First-principles data

Task: estimate the r²SCAN result for a (001) slab of tetragonal AgTaHf [P4/nmm] (slab thickness = 9.6 Å).
Answer: work function 4.16 eV

Task: estimate the r²SCAN result for neutral indium on the niobium site (InNb) in a sheet of NbInO3 (30 atoms per supercell) (remark: doubtful).
Answer: work function 5.11 eV

Q: What does HSE06 give for a (110) slab of tetragonal In2SbTe [P4/mmm] (slab thickness = 12.2 Å) (remark: doubtful)?
A: The work function is 4.39 eV.

Task: estimate the PBEsol result for a (010) slab of orthorhombic Mo4W3Ta [Immm] (slab thickness = 8.9 Å).
Answer: work function 4.76 eV

Q: What does PBEsol give for a (101) slab of tetragonal Co4RuSi5 [P4/mmm] (slab thickness = 11.1 Å)?
A: The work function is 4.86 eV.

Task: estimate the r2SCAN+SOC result for an atomically thin sheet of HfSbS4.
Answer: work function 5.95 eV

Task: estimate the MS-B86bl result for the (110) surface of MoFe4 [I4/m] (18.0 Å film) (remark: doubtful).
Answer: work function 3.84 eV

Q: What does HSE06 give for a (10-10) film of MgAl2B6 (about 14 Å thick ({11-20} on the underlying hexagonal axes), with In for the outermost Al) (remark: doubtful)?
A: The work function is 4.12 eV.